| formula | symmetry | system | method | remark | result |
|---|---|---|---|---|---|
| SrNi4Cu8 | C2/m | - | hybrid DFT (HSE06) | - | electronic density of states near the Fermi level (within about 0.4 eV) 0.316 states/eV per atom |
| BaNiCu2 | R-3m | - | vdW-DF2 | - | electronic density of states near the Fermi level (within about 0.4 eV) 0.633 states/eV per atom |
| WMo7 | P4/mmm | neutral molybdenum antisite on the tungsten site (Mo_W), cell size N_atoms = 32 | DFT (r2SCAN) | - | electronic density of states near the Fermi level (within about 0.4 eV) 0.612 states/eV per atom |
| Cu3SbTe3S | Cm | - | DFT (PBEsol) | - | electronic density of states near the Fermi level (within about 0.4 eV) 0.424 states/eV per atom; ΔE_mix vs. I-42m Cu3SbS4 and I-42m Cu3SbTe4 13.44 meV atom⁻¹ |
| V5S8 | C2/m | Ga substituting for S (site 2 of 3), 3.12% Ga | DFT (r2SCAN) | doubtful | electronic density of states near the Fermi level (within about 0.4 eV) 0.509 states/eV per atom; degree of spin polarisation around EF 23.39 %; cell spin magnetic moment 13.24 Bohr magnetons; maximum local spin moment 1.798 Bohr magnetons |
| Ru3Ir2Co | P-3m1 | platinum at the iridium position (Pt_Ir), with 12.5% platinum | DFT (r2SCAN) | - | electronic density of states near the Fermi level (within about 0.4 eV) 1.007 states/eV per atom; degree of spin polarisation around EF -6.65 %; cell spin magnetic moment 10.08 Bohr magnetons; maximum local spin moment 2.003 Bohr magnetons |
| In4N3As | Pmm2 | - | OFR2 | - | electronic density of states near the Fermi level (within about 0.4 eV) 0.077 states/eV per atom |
| Mg3ScPt12 | P4/mmm | neutral scandium antisite on the magnesium site (Sc_Mg) (site 1 of 2), cell size N_atoms = 32 | hybrid DFT (HSE06) | - | electronic density of states near the Fermi level (within about 0.4 eV) 0.599 states/eV per atom |
| La2YB6 | R-3m | - | LDA (VWN) | - | electronic density of states near the Fermi level (within about 0.4 eV) 0.490 states/eV per atom |
| D022 NbPd3 | I4/mmm | Pb substituting for Nb, 1 in 9 | DFT (r2SCAN) | - | electronic density of states near the Fermi level (within about 0.4 eV) 0.464 states/eV per atom |
| Pd5PbBi | P4/mmm | - | DFT (PBEsol) | - | electronic density of states near the Fermi level (within about 0.4 eV) 0.366 states/eV per atom |
| MgTaOs2 | P4/mmm | - | r2SCAN+SOC | - | electronic density of states near the Fermi level (within about 0.4 eV) 0.611 states/eV per atom |